Simulation summary

Within DFT-HSE06, the zinc-gallium pair (Zn(Si)–Ga(Si)) in diamond cubic silicon (total spin moment of 1 μB in the 0 charge state and 0 μB in the -1 charge state) (remark: such values missed their lab check) is found to have an E_rel (q = 0, from the q = -1 geometry) of 0.05 eV, a dimensionless Huang–Rhys coupling constant S for the defect relaxing in charge state 0 from its charge -1 geometry of 2.3, an accepting-mode phonon energy ħΩ for charge state 0, along the 0/-1 configuration coordinate of 22 meV, an E_rel (q = -1, from the q = 0 geometry) of 0.09 eV, a dimensionless Huang–Rhys coupling constant S for the defect relaxing in charge state -1 from its charge 0 geometry of 3.4 and an accepting-mode phonon energy ħΩ for charge state -1, along the 0/-1 configuration coordinate of 26 meV.
Within DFT-HSE06, the phosphorus-carbon pair (P(Ge)–C(Ge)) in germanium-I (total spin moment of 0 μB in the +1 charge state and 1 μB in the 0 charge state) (remark: a lower electronic state was found; the pair isn't bound at some charges; such values missed their lab check) is found to have an E_rel (q = +1, from the q = 0 geometry) of 0.83 eV.
Antimony incorporated on the gallium sublattice (Sb(Ga)) in monoclinic gallium oxide (at the Ga site with 6 O neighbors (average distance 2.00 Å), spin moment 1 μB in the +1 charge state and 0 μB in the 0 charge state) was studied in DD-r2SCAN (remark: one charge is never the lowest (negative U); such values missed their lab check), where its E_rel (q = +1, from the q = 0 geometry) equals 1.33 eV, its dimensionless Huang–Rhys coupling constant S for the defect relaxing in charge state +1 from its charge 0 geometry equals 31, its accepting-mode phonon energy ħΩ for charge state +1, along the +1/0 configuration coordinate equals 38 meV, its E_rel (q = 0, from the q = +1 geometry) equals 1.21 eV, its dimensionless Huang–Rhys coupling constant S for the defect relaxing in charge state 0 from its charge +1 geometry equals 27 and its accepting-mode phonon energy ħΩ for charge state 0, along the +1/0 configuration coordinate equals 38 meV.
As on O's site in monoclinic ZrO2 (P21/c) (on the O site with 3 Zr neighbours at a mean 2.09 Å, net spin 0 μB at charge +5 and 1 μB at charge +4, in a metastable form at charge +4) was studied in HISS (remark: it has rearranged away from the named sites; one charge is never the lowest (negative U); such values missed their lab check), where its E_rel (q = +5, from the q = +4 geometry) equals 1.19 eV, its dimensionless Huang–Rhys coupling constant S for the defect relaxing in charge state +5 from its charge +4 geometry equals 29, its accepting-mode phonon energy ħΩ for charge state +5, along the +5/+4 configuration coordinate equals 35 meV, its E_rel (q = +4, from the q = +5 geometry) equals 1.03 eV, its dimensionless Huang–Rhys coupling constant S for the defect relaxing in charge state +4 from its charge +5 geometry equals 28 and its accepting-mode phonon energy ħΩ for charge state +4, along the +5/+4 configuration coordinate equals 30 meV.